DFT results

At the r2SCAN level, an O atom (bonded to 1 Ga and 3 Zn; 2.87 Å from the defect) at an O vacancy holding one H (charge -1; as H on metal; the missing O was bonded to 2 Ga and 1 Zn; nearest metals Ga at 1.4 Å, Ga at 2.0 Å, Zn at 2.0 Å, Ga at 3.3 Å and Ga at 3.5 Å) in amorphous gallium zinc oxide with an atomic Ga:Zn ratio of 1:1 (remark: not checked against measurements; a learned potential made the glass; metals trap two of the electrons; includes a lasting rearrangement of the glass; without the cell's charged background, about 0.2 eV higher per unit of positive charge; with the core hole its sign may differ) shows an initial-state contribution to the O 1s binding energy shift from the average over O atoms in the defect-free film of 0.08 eV and a defect-induced initial-state shift in the O 1s binding energy of the same atom of 0.07 eV.
At the r2SCAN level, a P_i center in Ti (P63/mmc, #194) (P_PH3 = P_H2 = 1 bar, solid solution only, compounds not considered) (remark: not checked against measurements; beyond the dilute limit, so only a formal value) shows a log₁₀ ceq (dissolved P atoms per host atom, T = 100 °C) of 16.9, a log₁₀ ceq (dissolved P atoms per host atom, T = 400 °C) of 9.6 and a log₁₀ ceq (dissolved P atoms per host atom, T = 800 °C) of 6.4.
According to PBEsol, Ag diffusion along the Σ11 (113)[1-10] symmetric tilt grain boundary in fcc Rh (remark: the same calculation in r2SCAN missed its lab check) has a segregation energy referenced to the solute's lowest-energy site in bulk Rh (negative values favor segregation) of -0.35 eV.
According to PBEsol (partly with r2SCAN force constants) + T-matrix and Boltzmann transport, an O_Sb center in AlSb (F-43m, #216) (off-centre O configuration, q = +1, n_def = 1 × 10^20 cm^-3, phonon–electron scattering omitted) (remark: the same calculation in r2SCAN missed its lab check on dopants that give free carriers; the defect's scattering is probably a little low) has a lattice thermal conductivity κL at 300 K including only the force-constant perturbation of the defect of 10.4 W m-1 K-1.
At the PBEsol level, Cl diffusion along the coincidence interface of Ru(0001) with Si-terminated 3C-SiC(111) (4:3 coincidence cell, rotation angle 30°, SiC strained by 1.4% and 1.4%) (remark: the same calculation in r2SCAN missed its lab check; an idealized interface) shows an E(substitutional Cl) − E(most stable Cl state there) of 0.00 eV, an E(Cl_Ru + V_Ru pair) − E(most stable Cl state there) of 0.68 eV and a relative energy of the Cl interstitial or interstitialcy, referenced to the most stable Cl state there of 2.02 eV.
According to r2SCAN, an O vacancy holding one H in amorphous In-Hf oxide (In:Hf = 5:1) (mean over sites) (remark: a learned potential made the glass; not checked against measurements) has a reaction energy per H atom for vacancy filling by H2 gas (negative if favourable), vacancy charge 0 empty and +1 filled, EF at the conduction band minimum of -0.46 eV and a reaction energy per H atom for vacancy filling by H2 gas (negative if favourable), vacancy charge +2 empty and +1 filled, EF at the conduction band minimum of 0.00 eV.
According to r2SCAN+rVV10, the clean TiC(100) surface with an adsorbed Nb_4 cluster (most stable horizontal arrangement) has a r_min(Nb-Nb) within the cluster of 2.54 angstrom, a distance to the nearest surface C atom of 2.01 angstrom, a cluster charge by Bader (QTAIM) partitioning of 1.29 e, a net Hirshfeld spin moment of the cluster of 0.0 Bohr magnetons and a binding energy of the cluster to the surface, relative to the free cluster in the same frozen geometry (positive if bound) of 12.10 eV.
At the RPBE//r2SCAN+rVV10 level, the etch step (*Si)3Si• + PF5(g) → (*Si)3SiF + PF4(g) (the dangling bond taking F from PF5) on (111) surface of silicon with one F atop every top-layer Si atom (1.15 nm^2 surface supercell) (remark: not checked against measurements; a structure isn't fully relaxed) shows a ΔE_ads before reaction (negative if bound) of 0.22 eV, an energy change of reaction, separated reactants to products after desorption of -0.35 eV and an energy change from the separated reactants to the products as adsorbed, desorption not included of -0.22 eV.
At the DD-PBE0 on HSE06 geometries level, the Si_Al–B_Al complex in wurtzite AlN (P63mc, #186) (charge 0, spin 1/2, about C1 symmetry, nucleus: Al with 4 N at 1.88 to 1.95 Å, 3.21 Å from the atom with the most spin) shows an e²qQ/h of ²⁷Al of -4.27 MHz and a net unpaired spin inside the atomic Voronoi polyhedron of 0.022 electrons.
At the optB88-vdW on rev-vdW-DF2 geometries level, an ordered monolayer of the thiol C8H18S (R-SH → RS* + ½ H2, R = octyl) on clean β-Mo2N(001) slab (3.69 molecules per square nanometre, with 2 in the computational cell) (remark: this kind of calculation missed its lab check; r2SCAN+rVV10's magnetism here may be an artefact; such changes were mostly too negative; noisy by about 0.05 eV) shows a work function shift relative to the uncoated surface of -0.95 eV.
At the r2SCAN+rVV10 level, a Cl atom (bonded to Al; one of 2 alike) of intact adsorbed AlMeCl2 on Ru(0001) fully covered with fcc-site H (adsorbate coverage of 0.99 per nm²) shows a r(Cl-Al) of 2.14 angstrom and a height along the surface normal, measured from the adsorbate-free slab's topmost heavy atom of 3.5 angstrom.
According to rev-vdW-DF2, the band of the bend of OH bonded to Ga and In (mixed with the W-F stretch of F bonded to W; the 4th highest in wavenumber of 4 such; one mode per cell) at the reacting site after the step O-H* + O-WF5* → (O)2WF4* + HF (earlier: WF6 binds at O-H and loses F as HF) on a-InGaZnO4 (6.9 OH/nm²) (supercell cross-section 1.2 nm²) (remark: not checked against measurements; one small patch, and a learned potential made the glass; the product may have lower forms) has an IR band intensity per simulation cell (electric field along the surface normal) of 5.8 km/mol.
According to RPBE//rev-vdW-DF2, the reaction TiCpCl3* → TiCpCl2* + Cl* on Al-terminated γ-TiAl(110) precovered with 5.8 C2H5 per nm² (cell cross-section 1.37 nm^2) (remark: the surface itself rearranges; the layer rearranges into a higher form than its reference, and a lower one may exist; may include a further rebuilding of the surface; a lower path, on which other bonds change too, may exist; it binds differently on the clean surface; the clean surface's value is doubtful) has a transition-state destabilization relative to the clean surface, both energies referenced to the gas (positive = less stable) of 2.29 eV.
At the r2SCAN ΔSCF on r2SCAN+rVV10 geometries level, an F atom (bonded to Xe, and to Hf of the surface) of intact adsorbed XeF2 on hydroxylated (001) surface of monoclinic HfO2 with 7.6 bridging OH groups per nm² (adsorbate coverage of 0.95 per nm²) (remark: not checked against measurements; at best metastable, as a reacted form is lower) shows an initial-state component of the F 1s binding energy shift with respect to F bound to Xe in gaseous XeF2 of 0.96 eV.
At the RPBE on r2SCAN geometries level, Zn on Al's site in V2AlC (P63/mmc) (remark: not checked against measurements) shows a Zn impurity formation energy, referenced to bulk Zn and bulk Al of 0.50 eV.
At the r2SCAN+rVV10 level, germanium-substituted rock-salt MgO with 2 Mg vacancies, 2 Ge for Mg per 16 formula units (zero-stress geometry in P4mm, lowest-energy atomic arrangement found, axes chosen so that apc ≤ bpc ≤ cpc) (remark: not checked against measurements) shows a lattice parameter along the a axis of 4.111 angstrom, a lattice parameter b of 4.204 angstrom, a c-axis length of 4.204 angstrom and a unit-cell volume per formula unit (V/Z) of 18.17 Å3.